Relaxed structures from a DFT study of Au on Si's site at the perfect screw dislocation in Si (Fd-3m)

They can include metastable forms and reference structures, such as a clean host or a free molecule. Learned potentials proposed many of the starting structures, and made any amorphous part.

The defect in the dipole's cell (AuSi575, charge -1), relaxed in r2SCAN:
576
Lattice="20.3435 -18.8596 1.9249 19.8426 18.8596 -1.9245 0 0 15.3992" pbc="T T T"
Si 28.898 9.796 -0.939
Si 13.283 8.973 -0.696
Si 26.66 9.062 -0.722
Si 13.279 6.616 -0.628
Si 15.501 9.786 -0.558
Si 24.413 13.007 -0.569
Si 17.762 5.88 -0.461
Si 24.441 5.923 -0.521
Si 19.972 9.042 -0.492
Si 22.195 9.845 -0.53
Si 15.498 12.147 -0.532
Si 22.188 12.203 -0.483
Si 17.719 12.943 -0.45
Si 19.981 6.685 -0.447
Si 17.789 3.525 -0.318
Si 17.696 15.299 -0.324
Si 19.91 16.11 -0.296
Si 19.85 18.462 -0.051
Si 15.733 0.363 -0.027
Si 39.061 0.392 0.002
Si 13.57 -0.456 0.051
Si 5.598 0.44 0.083
Si 28.785 0.508 0.29
Si 24.641 -3.509 0.394
Si 13.503 -2.816 0.363
Si 5.491 2.786 0.359
Si 34.539 3.472 0.381
Si 26.859 -2.703 0.532
Si 11.319 -3.71 0.648
Si 7.722 3.51 0.608
Si 11.308 -6.03 0.727
Au 32.307 2.583 0.741
Si 7.714 5.886 0.702
Si 29.145 -6.66 0.833
Si 30.035 6.632 0.881
Si 30.028 8.998 0.931
Si 9.928 6.658 1.047
Si 9.928 9.024 0.966
Si 9.058 -6.701 1.052
Si 31.36 -5.877 1.169
Si 31.341 -3.495 1.249
Si 27.773 5.986 1.187
Si 12.162 9.775 1.182
Si 25.549 9.844 1.249
Si 27.763 3.666 1.268
Si 14.409 5.848 1.343
Si 25.546 12.209 1.306
Si 6.765 -2.668 1.383
Si 12.205 2.678 1.35
Si 16.631 6.652 1.438
Si 23.325 6.705 1.414
Si 16.623 9.01 1.383
Si 23.319 9.062 1.378
Si 18.846 9.811 1.43
Si 14.367 12.961 1.362
Si 4.545 -3.489 1.502
Si 33.549 -2.692 1.473
Si 25.571 2.791 1.535
Si 14.424 3.489 1.492
Si 21.104 5.904 1.486
Si 18.836 12.168 1.469
Si 21.056 12.97 1.464
Si 10.287 -0.554 1.605
Si 18.912 2.736 1.64
Si 21.123 3.547 1.62
Si 21.027 15.324 1.6
Si 33.437 -0.294 1.729
Si 25.501 0.433 1.842
Si 23.335 -0.38 1.92
Si 2.198 0.417 1.905
Si 12.405 0.352 1.884
Si 18.985 0.385 1.906
Si 35.701 0.403 1.887
Si 16.78 -0.433 1.956
Si 6.678 -0.342 2.029
Si 19.165 -16.116 2.177
Si 21.375 -15.306 2.2
Si 21.279 -3.537 2.21
Si 16.83 -2.787 2.188
Si 35.682 2.742 2.25
Si 21.352 -12.95 2.335
Si 19.093 -6.695 2.341
Si 21.309 -5.89 2.35
Si 14.618 -3.596 2.293
Si 23.488 -2.722 2.254
Si 4.366 3.575 2.285
Si 16.899 -12.205 2.38
Si 23.57 -12.147 2.409
Si 16.891 -9.854 2.433
Si 23.569 -9.789 2.441
Si 19.106 -9.048 2.385
Si 14.63 -5.952 2.425
Si 14.7 -13.043 2.485
Si 25.791 -6.625 2.512
Si 10.155 -2.779 2.515
Si 12.416 -9.106 2.634
Si 25.787 -8.981 2.576
Si 12.417 -6.756 2.637
Si 28.036 -3.488 2.578
Si 31.075 3.554 2.609
Si 28.026 -5.856 2.697
Si 8.817 2.867 2.655
Si 28.8 0.592 2.812
Si 31.131 5.879 2.783
Si 8.713 0.56 2.932
Si 28.897 9.814 2.913
Si 7.937 -5.875 3.042
Si 11.061 5.853 3.04
Si 32.505 -6.73 3.091
Si 7.948 -3.505 3.158
Si 30.245 -2.753 3.206
Si 28.88 2.898 3.155
Si 11.064 3.485 3.182
Si 13.284 6.642 3.226
Si 26.665 6.709 3.169
Si 13.277 9.006 3.156
Si 26.664 9.066 3.154
Si 24.44 5.928 3.337
Si 15.499 9.802 3.284
Si 22.193 9.838 3.316
Si 15.488 12.165 3.303
Si 24.41 12.996 3.268
Si 34.688 -3.526 3.394
Si 17.756 5.872 3.385
Si 19.976 6.679 3.399
Si 19.97 9.036 3.354
Si 22.187 12.195 3.363
Si 17.713 12.952 3.397
Si 36.916 -2.762 3.534
Si 3.395 -2.719 3.483
Si 15.563 2.698 3.474
Si 17.778 3.515 3.526
Si 24.454 3.573 3.461
Si 17.686 15.309 3.523
Si 22.243 2.768 3.566
Si 19.902 16.112 3.556
Si 26.773 -0.327 3.716
Si 3.243 -0.378 3.82
Si 36.869 -0.409 3.76
Si 15.604 0.355 3.83
Si 22.287 0.417 3.832
Si 32.484 0.419 3.829
Si 39.082 0.393 3.828
Si 19.832 18.462 3.821
Si 13.38 -0.463 3.932
Si 20.099 -0.401 3.86
Si 5.409 0.434 3.9
Si 22.5 -16.092 4.101
Si 18.059 -15.339 4.147
Si 17.95 -3.571 4.129
Si 20.16 -2.754 4.105
Si 30.382 -0.529 4.116
Si 24.637 -3.482 4.241
Si 13.489 -2.808 4.211
Si 5.477 2.794 4.21
Si 34.508 3.492 4.234
Si 18.021 -12.983 4.281
Si 24.692 -12.931 4.336
Si 20.236 -12.176 4.272
Si 20.228 -9.819 4.312
Si 15.755 -6.73 4.338
Si 22.441 -6.655 4.299
Si 17.973 -5.925 4.26
Si 13.536 -12.257 4.442
Si 15.758 -9.086 4.371
Si 22.448 -9.014 4.352
Si 24.662 -5.845 4.393
Si 26.855 -2.656 4.357
Si 32.263 2.728 4.401
Si 26.914 -12.148 4.506
Si 13.542 -9.903 4.512
Si 26.913 -9.793 4.517
Si 11.259 -3.534 4.462
Si 7.661 3.684 4.494
Si 11.267 -5.91 4.561
Si 7.673 6.004 4.568
Si 29.147 -6.679 4.686
Si 30.004 6.689 4.741
Si 29.141 -9.038 4.761
Si 9.931 9.028 4.817
Si 30.011 9.038 4.802
Si 9.052 -6.681 4.908
Si 9.924 6.669 4.892
Si 31.398 -6.008 5.005
Si 31.409 -3.688 5.07
Si 27.794 5.892 5.06
Si 12.159 9.782 5.059
Si 25.533 9.868 5.097
Si 6.775 -2.701 5.202
Si 12.216 2.648 5.227
Si 27.764 3.517 5.161
Si 14.409 5.836 5.189
Si 16.624 9.011 5.225
Si 23.313 9.065 5.229
Si 25.531 12.222 5.16
Si 14.38 12.924 5.234
Si 4.552 -3.506 5.338
Si 33.591 -2.786 5.349
Si 14.433 3.472 5.345
Si 21.096 5.909 5.335
Si 16.63 6.649 5.284
Si 23.315 6.708 5.264
Si 18.848 9.811 5.277
Si 18.84 12.169 5.312
Si 21.063 12.973 5.31
Si 25.548 2.79 5.408
Si 21.038 15.329 5.443
Si 8.693 0.529 5.453
Si 18.904 2.739 5.486
Si 21.116 3.553 5.466
Si 33.656 -0.427 5.647
Si 6.575 -0.376 5.733
Si 18.965 0.387 5.732
Si 25.679 0.445 5.66
Si 16.777 -0.434 5.76
Si 23.457 -0.372 5.762
Si 2.199 0.414 5.804
Si 35.827 0.373 5.751
Si 12.301 0.322 5.879
Si 19.186 -16.118 6.029
Si 16.823 -2.785 6.029
Si 21.393 -15.313 6.054
Si 14.614 -3.596 6.139
Si 21.287 -3.53 6.064
Si 23.501 -2.714 6.113
Si 35.667 2.712 6.093
Si 4.368 3.571 6.144
Si 21.361 -12.957 6.184
Si 16.885 -12.213 6.228
Si 19.101 -9.051 6.236
Si 19.093 -6.695 6.194
Si 21.312 -5.886 6.201
Si 14.662 -13.015 6.332
Si 23.579 -12.154 6.26
Si 16.88 -9.857 6.281
Si 23.57 -9.797 6.291
Si 14.631 -5.95 6.266
Si 25.795 -9.013 6.42
Si 12.409 -6.737 6.44
Si 25.787 -6.651 6.355
Si 28.006 -3.496 6.397
Si 8.826 2.753 6.36
Si 12.408 -9.093 6.455
Si 28.011 -5.863 6.539
Si 10.165 -2.888 6.508
Si 31.117 3.488 6.459
Si 30.358 -0.566 6.638
Si 31.13 5.855 6.587
Si 10.268 -0.582 6.783
Si 28.886 9.826 6.775
Si 7.92 -5.87 6.902
Si 30.255 -2.874 6.912
Si 11.044 5.847 6.883
Si 32.502 -6.722 6.99
Si 7.917 -3.504 7.037
Si 11.032 3.478 7.004
Si 26.647 6.729 6.98
Si 13.284 8.969 7.001
Si 26.652 9.077 6.983
Si 28.903 2.769 7.087
Si 13.28 6.614 7.07
Si 15.504 9.776 7.137
Si 24.413 13.006 7.131
Si 17.761 5.884 7.238
Si 24.433 5.929 7.183
Si 19.972 9.044 7.207
Si 22.196 9.844 7.17
Si 15.504 12.133 7.16
Si 22.188 12.203 7.217
Si 17.721 12.939 7.248
Si 34.706 -3.582 7.27
Si 3.416 -2.722 7.324
Si 15.58 2.708 7.333
Si 24.429 3.574 7.32
Si 19.982 6.687 7.253
Si 36.918 -2.777 7.398
Si 22.223 2.768 7.415
Si 17.788 3.528 7.381
Si 17.7 15.294 7.374
Si 19.914 16.106 7.401
Si 32.396 0.333 7.531
Si 22.282 0.415 7.637
Si 19.854 18.457 7.647
Si 3.375 -0.378 7.677
Si 20.076 -0.402 7.687
Si 26.659 -0.369 7.703
Si 36.871 -0.427 7.665
Si 15.733 0.365 7.673
Si 39.063 0.387 7.701
Si 13.57 -0.454 7.751
Si 5.601 0.436 7.782
Si 22.502 -16.092 7.965
Si 18.041 -15.339 7.979
Si 17.941 -3.566 7.975
Si 20.151 -2.753 7.951
Si 28.777 0.54 7.972
Si 18.016 -12.985 8.126
Si 20.234 -12.18 8.115
Si 22.437 -6.664 8.149
Si 17.964 -5.923 8.109
Si 24.641 -3.504 8.093
Si 13.504 -2.813 8.063
Si 5.498 2.782 8.059
Si 34.525 3.467 8.088
Si 24.695 -12.932 8.197
Si 20.225 -9.825 8.159
Si 15.752 -9.086 8.221
Si 22.445 -9.02 8.199
Si 15.746 -6.729 8.189
Si 24.659 -5.863 8.239
Si 26.861 -2.695 8.23
Si 32.303 2.648 8.226
Si 13.523 -12.234 8.299
Si 11.319 -3.706 8.349
Si 7.726 3.507 8.308
Si 26.908 -12.13 8.404
Si 13.524 -9.871 8.359
Si 26.91 -9.779 8.395
Si 11.307 -6.025 8.428
Si 7.715 5.883 8.402
Si 29.143 -6.67 8.531
Si 29.145 -9.034 8.613
Si 30.017 6.663 8.582
Si 30.023 9.021 8.644
Si 9.928 6.653 8.747
Si 9.926 9.017 8.665
Si 9.053 -6.68 8.763
Si 31.358 -5.902 8.868
Si 27.761 6.002 8.889
Si 12.161 9.763 8.883
Si 31.351 -3.529 8.952
Si 27.748 3.683 8.961
Si 14.409 5.849 9.044
Si 25.547 9.849 8.955
Si 25.544 12.213 9.01
Si 6.766 -2.674 9.085
Si 12.205 2.678 9.05
Si 16.631 6.652 9.139
Si 23.324 6.707 9.12
Si 16.623 9.01 9.085
Si 23.318 9.065 9.082
Si 18.846 9.811 9.131
Si 14.381 12.909 9.072
Si 4.544 -3.49 9.201
Si 33.584 -2.806 9.198
Si 25.561 2.794 9.24
Si 14.424 3.489 9.192
Si 21.102 5.906 9.189
Si 18.836 12.166 9.17
Si 21.056 12.969 9.165
Si 10.287 -0.554 9.306
Si 18.907 2.739 9.343
Si 21.116 3.549 9.325
Si 21.027 15.323 9.301
Si 33.477 -0.464 9.467
Si 25.496 0.434 9.542
Si 23.331 -0.382 9.618
Si 2.201 0.415 9.603
Si 12.405 0.353 9.585
Si 18.984 0.387 9.606
Si 35.701 0.357 9.595
Si 16.779 -0.432 9.656
Si 6.68 -0.346 9.73
Si 19.158 -16.121 9.875
Si 21.371 -15.308 9.899
Si 21.276 -3.541 9.909
Si 16.829 -2.786 9.888
Si 21.35 -12.953 10.034
Si 19.087 -6.704 10.04
Si 21.305 -5.896 10.049
Si 14.618 -3.593 9.994
Si 23.485 -2.724 9.953
Si 35.655 2.699 9.964
Si 4.37 3.573 9.981
Si 16.882 -12.225 10.077
Si 23.568 -12.15 10.108
Si 16.875 -9.867 10.129
Si 23.566 -9.793 10.14
Si 19.096 -9.06 10.084
Si 14.631 -5.949 10.126
Si 14.658 -13.03 10.172
Si 25.787 -6.631 10.21
Si 10.155 -2.778 10.218
Si 12.415 -9.099 10.335
Si 25.785 -8.986 10.275
Si 12.417 -6.75 10.339
Si 28.031 -3.501 10.27
Si 31.156 3.464 10.279
Si 28.023 -5.867 10.395
Si 8.818 2.866 10.355
Si 31.158 5.826 10.427
Si 28.795 0.558 10.487
Si 8.713 0.56 10.633
Si 28.907 9.795 10.636
Si 11.061 5.852 10.742
Si 32.507 -6.747 10.793
Si 7.938 -5.875 10.757
Si 28.904 2.86 10.797
Si 7.948 -3.504 10.866
Si 30.241 -2.783 10.893
Si 11.064 3.484 10.884
Si 13.284 6.64 10.928
Si 26.671 6.711 10.879
Si 13.277 9.003 10.861
Si 26.665 9.067 10.859
Si 24.444 5.927 11.042
Si 15.502 9.792 10.995
Si 22.191 9.839 11.019
Si 15.492 12.151 11.022
Si 24.408 12.997 10.972
Si 34.717 -3.6 11.112
Si 17.754 5.873 11.088
Si 19.975 6.68 11.101
Si 19.968 9.037 11.056
Si 22.185 12.197 11.065
Si 17.714 12.947 11.102
Si 36.925 -2.78 11.238
Si 3.395 -2.72 11.183
Si 15.56 2.699 11.176
Si 17.774 3.516 11.229
Si 24.454 3.572 11.167
Si 17.69 15.303 11.232
Si 22.242 2.767 11.268
Si 19.904 16.111 11.259
Si 26.766 -0.342 11.411
Si 3.244 -0.379 11.519
Si 36.876 -0.426 11.474
Si 32.497 0.325 11.504
Si 15.603 0.355 11.531
Si 22.288 0.416 11.533
Si 39.086 0.384 11.525
Si 19.832 18.461 11.525
Si 13.379 -0.463 11.633
Si 20.098 -0.403 11.56
Si 5.41 0.434 11.6
Si 22.505 -16.094 11.794
Si 18.033 -15.351 11.837
Si 17.95 -3.573 11.828
Si 20.16 -2.755 11.805
Si 30.367 -0.568 11.793
Si 24.633 -3.489 11.939
Si 13.489 -2.809 11.913
Si 5.478 2.793 11.909
Si 18.007 -12.994 11.981
Si 24.692 -12.933 12.034
Si 20.228 -12.184 11.969
Si 20.22 -9.827 12.011
Si 15.754 -6.734 12.038
Si 22.436 -6.661 11.999
Si 17.971 -5.928 11.96
Si 34.529 3.464 11.964
Si 15.757 -9.092 12.072
Si 22.442 -9.02 12.051
Si 24.658 -5.852 12.092
Si 26.852 -2.67 12.052
Si 32.308 2.632 12.097
Si 13.543 -12.256 12.15
Si 26.914 -12.151 12.205
Si 13.54 -9.902 12.213
Si 26.912 -9.796 12.216
Si 11.258 -3.536 12.164
Si 7.662 3.685 12.194
Si 11.268 -5.912 12.265
Si 7.673 6.005 12.268
Si 29.143 -6.686 12.385
Si 29.14 -9.043 12.46
Si 30.058 6.57 12.459
Si 9.93 9.03 12.518
Si 30.039 8.958 12.503
Si 9.057 -6.692 12.622
Si 9.924 6.671 12.593
Si 31.396 -6.021 12.702
Si 31.406 -3.704 12.765
Si 27.811 3.499 12.847
Si 27.813 5.868 12.756
Si 12.159 9.786 12.762
Si 25.534 9.867 12.801
Si 6.773 -2.699 12.906
Si 12.214 2.648 12.929
Si 14.408 5.836 12.892
Si 16.624 9.008 12.934
Si 23.313 9.065 12.93
Si 25.532 12.221 12.861
Si 14.374 12.937 12.944
Si 4.55 -3.505 13.04
Si 33.6 -2.828 13.031
Si 14.432 3.472 13.047
Si 21.097 5.907 13.036
Si 16.63 6.647 12.989
Si 23.317 6.707 12.967
Si 18.847 9.811 12.98
Si 18.84 12.169 13.017
Si 21.062 12.974 13.013
Si 25.574 2.779 13.094
Si 21.037 15.331 13.147
Si 8.692 0.53 13.154
Si 18.904 2.737 13.186
Si 21.115 3.552 13.167
Si 33.668 -0.483 13.333
Si 6.573 -0.374 13.435
Si 18.965 0.384 13.432
Si 25.687 0.435 13.362
Si 16.776 -0.437 13.459
Si 23.461 -0.375 13.46
Si 2.198 0.415 13.503
Si 35.824 0.374 13.452
Si 12.301 0.321 13.579
Si 19.184 -16.125 13.715
Si 21.391 -15.316 13.74
Si 16.822 -2.788 13.728
Si 14.613 -3.602 13.839
Si 21.287 -3.532 13.763
Si 23.503 -2.718 13.812
Si 35.703 2.717 13.826
Si 4.364 3.573 13.839
Si 21.359 -12.96 13.881
Si 16.883 -12.224 13.933
Si 19.098 -9.056 13.937
Si 19.091 -6.699 13.894
Si 21.31 -5.889 13.901
Si 14.661 -13.036 14.038
Si 23.576 -12.157 13.957
Si 16.877 -9.866 13.983
Si 23.566 -9.802 13.989
Si 14.63 -5.958 13.967
Si 25.791 -9.02 14.119
Si 12.408 -6.749 14.142
Si 25.78 -6.66 14.054
Si 27.993 -3.514 14.094
Si 8.824 2.754 14.061
Si 12.412 -9.109 14.162
Si 28.002 -5.876 14.238
Si 10.164 -2.888 14.209
Si 31.15 3.266 14.183
Si 30.323 -0.6 14.288
Si 31.188 5.704 14.335
Si 10.267 -0.582 14.483
Si 7.921 -5.872 14.605
Si 30.235 -2.894 14.597
Si 11.044 5.849 14.584
Si 32.5 -6.717 14.694
Si 7.917 -3.505 14.738
Si 11.031 3.48 14.705
Si 26.66 6.713 14.678
Si 28.911 2.715 14.789
Si 34.696 -3.561 14.983
Si 3.414 -2.72 15.026
Si 15.58 2.706 15.033
Si 24.447 3.568 15.011
Si 36.915 -2.771 15.101
Si 32.341 0.38 15.067
Si 22.234 2.766 15.108
Si 22.286 0.412 15.336
Si 3.373 -0.376 15.378
Si 20.079 -0.404 15.386
Si 26.665 -0.381 15.408
Si 36.868 -0.422 15.367
Si 22.496 -16.091 15.659
Si 18.062 -15.342 15.668
Si 17.94 -3.569 15.674
Si 20.152 -2.755 15.65
Si 18.021 -12.988 15.829
Si 20.236 -12.18 15.813
Si 22.436 -6.665 15.849
Si 17.963 -5.927 15.809
Si 24.694 -12.93 15.895
Si 20.226 -9.825 15.859
Si 15.751 -9.097 15.925
Si 22.445 -9.021 15.898
Si 15.744 -6.738 15.889
Si 24.657 -5.865 15.939
Si 13.539 -12.269 16.018
Si 26.909 -12.126 16.103
Si 13.523 -9.897 16.064
Si 26.911 -9.775 16.094
Si 29.147 -9.025 16.313
